Calculated properties

Sc6NiGe2 [P-62m]; r2SCAN; net moment: 0.35 μB per atom
monoclinic Mg₂ScUN₄ [P2/m]; r2SCAN; net moment: 0.00 μB per atom
monoclinic Cr₂Pd₈Cu [C2/m]; r2SCAN; net moment: 0.00 μB per atom
Ni2CoSe4 [Imma]; r2SCAN; net moment: 0.00 μB per atom
Co14RhIr [P4/mmm]; r2SCAN; net moment: 1.78 μB per atom
Sr3Cr2O6 [I4/mmm]; r2SCAN+U; net moment: 0.00 μB per atom
hexagonal Sr₃RhN₃ [P6₃/m]; r2SCAN; net moment: 0.12 μB per atom
Tl2NpPu2S6 [C2/m]; r2SCAN+rVV10; net moment: 1.18 μB per atom
triclinic BaCr₁₀S₁₆ [P1̄]; r2SCAN; net moment: 0.00 μB per atom
tetragonal C₁₆H₄₀CuN₁₄ [I4/m]; r2SCAN+rVV10; net moment: 0.01 μB per atom
MnAu4Zn2 [I4/mmm]; r2SCAN; net moment: 0.00 μB per atom
cubic Ba₂TaMoO₆ [Fm3̄m]; r2SCAN+U; net moment: 0.00 μB per atom
trigonal La₃ZnGa₂ [P3̄m1]; r2SCAN; net moment: 0.00 μB per atom
tetragonal Sr₃PuTe₄ [P4/mmm]; r2SCAN+rVV10; net moment: 0.00 μB per atom
Gd2ZnFeO6 [R-3]; r2SCAN+U; net moment: 1.80 μB per atom
tetragonal GdIr₄B₄ [P4₂/n]; r2SCAN; net moment: 0.00 μB per atom
triclinic RbCu₂SnCl₈ [P1̄]; r2SCAN+U+rVV10; net moment: 0.00 μB per atom
monoclinic Rb₂CuZn₃F₁₂ [P2₁/m]; r2SCAN; net moment: 0.07 μB per atom
tetragonal Ni₅Pt₄ [I4/mmm]; r2SCAN; net moment: 0.63 μB per atom
tetragonal Sc₂MnRu₅B₂ [P4/mbm]; r2SCAN; net moment: 0.21 μB per atom
hexagonal Sc₂Zn₃Al [P6₃/mmc]; r2SCAN; net moment: 0.09 μB per atom
tetragonal Y₅Co₂Sn [I4/mcm]; r2SCAN; net moment: 0.00 μB per atom
Ni [P63/mmc]; r2SCAN; net moment: 0.73 μB per atom [experiment: Ni (Fm-3m): saturation moment per atom 0.606 μB (at absolute zero)]
Fe8RuS8 [Fm-3m]; r2SCAN; net moment: 0.00 μB per atom